DFT results

According to ωB97M-V//r2SCAN+rVV10, the reaction In* + GeCl4(g) → [1 Ge in In's place, with 1 Cl adsorbed]* + InCl3(g) at a top In atom (originally bonded to 5 O) on pristine bixbyite In2O3(111) surface (1.78 nm² cell) (remark: not checked against measurements) has a conversion-step reaction energy (negative = exothermic) of -0.97 eV. According to r2SCAN+rVV10, the reaction Hf* + TaCl5(g) → [1 Ta in Hf's place, with 1 Cl adsorbed]* + HfCl4(g) at a top Hf atom (originally bonded to 6 O) on bare m-HfO2(-111) surface (1.31 nm² cell) (remark: not checked against measurements) has a conversion-step reaction energy (negative = exothermic) of -1.26 eV. At the r2SCAN+rVV10 level, the reaction Y* + TiCl4(g) → [1 Ti in Y's place, with 1 Cl adsorbed]* + YCl3(g) at a top Y atom (originally bonded to 5 O) on pristine bixbyite Y2O3(111) surface (1.94 nm² cell) (remark: not checked against measurements) shows a conversion-step reaction energy (negative = exothermic) of -1.62 eV. At the r2SCAN+rVV10 level, the reaction Zn* + GeCl4(g) → [1 Ge in Zn's place, with 2 Cl adsorbed]* + ZnCl2(g) at a top Zn atom (originally bonded to 3 O) on bare wz-ZnO(10-10) (1.34 nm² cell) (remark: not checked against measurements) shows a conversion-step reaction energy (negative = exothermic) of -1.72 eV. According to RPBE//r2SCAN+rVV10, the reaction Ti* + NbCl5(g) → [1 Nb in Ti's place, with 1 Cl adsorbed]* + TiCl4(g) at a top Ti atom (originally bonded to 5 O) on uncovered (110) surface of TiO2 in the rutile structure (1.15 nm² cell) (remark: not checked against measurements; sensitive to the slab's thickness) has a conversion-step reaction energy (negative = exothermic) of -0.36 eV. At the RPBE//r2SCAN+rVV10 level, the reaction Mg* + Al(CH3)3(g) → [1 Al in Mg's place, with 1 CH3 adsorbed]* + Mg(CH3)2(g) at a top Mg atom (originally bonded to 5 O) on bare (100) facet of MgO (1.41 nm² cell) (remark: not checked against measurements) shows a conversion-step reaction energy (negative = exothermic) of 1.19 eV. According to RPBE//r2SCAN+rVV10, the reaction Ga* + SnCl4(g) → [1 Sn in Ga's place, with 1 Cl adsorbed]* + GaCl3(g) at a top Ga atom (originally bonded to 3 O) on bare β-Ga2O3(010) (1.37 nm² cell) (remark: not checked against measurements; the surface is metastable, as it has a lower form) has a conversion-step reaction energy (negative = exothermic) of -0.28 eV. At the RPBE//r2SCAN+rVV10 level, the reaction Sn* + 2 BF3(g) → [2 B in Sn's place, with 2 F adsorbed]* + SnF4(g) at a top Sn atom (originally bonded to 5 O) on uncovered (110) surface of SnO2 in the rutile structure (1.29 nm² cell) (remark: not checked against measurements; sensitive to the slab's thickness; the new atom lies far from the old one's site) shows a conversion-step reaction energy (negative = exothermic) of 0.90 eV. At the r2SCAN+rVV10 level, the reaction Zr* + WF6(g) → [1 W in Zr's place, with 2 F adsorbed]* + ZrF4(g) at a top Zr atom (originally bonded to 6 O) on bare monoclinic ZrO2(-111) (1.33 nm² cell) (remark: not checked against measurements) shows a conversion-step reaction energy (negative = exothermic) of -1.58 eV.